{"compound": "Ta₂Te₃Se", "space_group": "No. 164", "method": "DFT-r2SCAN", "remark": "doubtful: it includes the strain energy of another functional's geometry", "mixing enthalpy with respect to P3̄m1 TaSe₂ and P3̄m1 TaTe₂ [meV/atom]": 6.120}